DFT results

Q: What does MACE-MPA-0 (machine-learned potential) give for CaGa3 (Pm-3m, cubic)?
A: The bulk elastic modulus is 40 GPa.

Task: estimate the HSE06 hybrid DFT result for YSc2InN4 (I-4m2, tetragonal) (-0.8% (001) biaxial strain).
Answer: calculated bandgap 1.77 eV